free-standing Hf0.5Zr0.5O2 slab (parent phase: tetragonal P42/nmc, orientation: (101), cation layers: 6), indexed on a 3.6 × 3.6 × 5.2 Å cell, Hf and Zr in alternate planes, bare, doped with 1 La for Hf and 1 interstitial H per 45 Å² cell, dopants in the second cation layer
functional: r2SCAN+rVV10
remark: not checked against measurements; the doped film is only metastable
solution energy (taking up hexagonal La2O3 and H2O and giving off monoclinic HfO2): -0.161 eV per La
change on doping in the vacuum-level step (face near the dopants minus far face): 0.02 eV

m-ZrO2 (-111) slab in vacuum (P21/c, 6 cation layers), bare, doped with 1 La for Zr and 1 interstitial H per 44 Å² cell, dopants in the outermost cation layer
functional: one-shot HSE06 on r2SCAN+rVV10 orbitals and geometries
remark: not checked against measurements
solution energy (taking up hexagonal La2O3 and H2O and giving off monoclinic ZrO2): -1.736 eV per La